[DFT (r2SCAN)] Ti3MoN5 (I-4, tetragonal): magnetic moment = 0.0 μB per atom
[r2SCAN+U] CuMn3O4 (C2/m, monoclinic): magnetic moment = 0.0 μB per atom
[DFT (r2SCAN)] Cu3ZnO4 (Fm-3m): magnetic moment = 0.1 μB per atom
[r2SCAN+rVV10] Cu3GaTe4 (I-42m, tetragonal): magnetic moment = 0.0 μB per atom
[r2SCAN+rVV10] Ag5TiS4 (P-1, triclinic) (remark: the magnetic order is undecided): magnetic moment = 0.0 μB per atom
[r2SCAN+rVV10] Ag2HgGeTe4 (I-4): magnetic moment = 0.0 μB per atom
[r2SCAN+rVV10] Cu4AlP2 (P3m1): magnetic moment = 0.0 μB per atom
[DFT (r2SCAN)] strontium sulfate (Pbcn, orthorhombic): magnetic moment = 0.0 μB per atom
[r2SCAN+rVV10] Bi2Sb (C2/m, monoclinic): magnetic moment = 0.0 μB per atom
[DFT (r2SCAN)] TaMo2N3 (P-6m2, hexagonal): magnetic moment = 0.0 μB per atom
[r2SCAN+rVV10] Bi2SO5 (C2, monoclinic): magnetic moment = 0.0 μB per atom
[DFT (r2SCAN)] YMnCo4 (F-43m, cubic): magnetic moment = 1.7 μB per atom